Simulation summary

monoclinic CoIrPt₄Al₈ (C2/m) by PET-OMAD-S (machine-learned potential) -> volume 14.8 Å^3/atom
rhombohedral ThBi (R3̄m) by SOGGA11 -> volume 28.8 Å^3/atom
monoclinic C₂F₃N (P2₁/c), external pressure of 1.5 GPa by rVV10 -> volume 12.7 Å^3/atom
rhombohedral As₂S₂Se (R3m), +1% biaxial strain parallel to (0001) by rev-vdW-DF2 -> volume 21.5 Å^3/atom